Nb2WMo (Cmmm), (0 1 0) surface, d_slab = 6.8 Å by WC → electronic DOS in a window of about ±0.2 eV centered on the Fermi energy 1.073 states/eV per atom
Sc2V (P-6m2) by PBEsol → electronic DOS in a window of about ±0.2 eV centered on the Fermi energy 1.106 states/eV per atom, ⟨vF⟩ 2.507 10⁵ m/s, near-EF spin polarization -43.95 %, largest local magnetic moment (spin contribution) 0.918 μ_B
Zr2CSn MAX phase, (11-20) surface, d_slab = 5.0 Å by r²SCAN → electronic DOS in a window of about ±0.2 eV centered on the Fermi energy 0.538 states/eV per atom
AgPt3Au2 (C2) by r²SCAN+rVV10 → electronic DOS in a window of about ±0.2 eV centered on the Fermi energy 0.622 states/eV per atom
FeB-type LaSi (Pnma), (001) surface, 8.9 Å film by LDA → electronic DOS in a window of about ±0.2 eV centered on the Fermi energy 0.971 states/eV per atom
HfZrSi2 (P2_1/c), (1 0 0) surface, d_slab = 12.2 Å by PBE → electronic DOS in a window of about ±0.2 eV centered on the Fermi energy 0.465 states/eV per atom
molybdenum diarsenide (C2/m), (1 0 0) surface, d_slab = 15.8 Å by PBE → electronic DOS in a window of about ±0.2 eV centered on the Fermi energy 0.513 states/eV per atom
CoCuAl2 (Cmme), (1 1 0) surface, d_slab = 8.5 Å by PBE → electronic DOS in a window of about ±0.2 eV centered on the Fermi energy 0.517 states/eV per atom
2H-tantalum(IV) sulfide (P6_3/mmc), two-dimensional structure, 3 ML by MS2 → electronic DOS in a window of about ±0.2 eV centered on the Fermi energy 0.736 states/eV per atom
NiCoB2 (P2_1/m), (0 0 1) surface, d_slab = 16.0 Å by PBEsol → electronic DOS in a window of about ±0.2 eV centered on the Fermi energy 0.484 states/eV per atom
Pb3Sn (P6_3/mmc), (0001) surface, d_slab = 8.5 Å by PBEsol → electronic DOS in a window of about ±0.2 eV centered on the Fermi energy 0.910 states/eV per atom
Hf3S3Te2Se (P31m) by PBE (remark: doubtful) → electronic DOS in a window of about ±0.2 eV centered on the Fermi energy 0.093 states/eV per atom
fcc cobalt metal, (1 1 1) surface, d_slab = 12.0 Å by PBEsol → electronic DOS in a window of about ±0.2 eV centered on the Fermi energy 0.909 states/eV per atom, near-EF spin polarization -67.31 %, largest local magnetic moment (spin contribution) 1.795 μ_B
sederholmite (nickel(II) selenide), (10-10) surface, d_slab = 12.5 Å by PW91 → electronic DOS in a window of about ±0.2 eV centered on the Fermi energy 0.801 states/eV per atom
Fe2NiO3, thin film exposing the (001) face, thickness ~13 Å, Cr replacing the outermost Fe atoms by PBE (remark: doubtful) → electronic DOS in a window of about ±0.2 eV centered on the Fermi energy 0.661 states/eV per atom, near-EF spin polarization -6.42 %
Hf2Si (I4/mcm), (100) surface, 9.7 Å film by PBE → electronic DOS in a window of about ±0.2 eV centered on the Fermi energy 0.692 states/eV per atom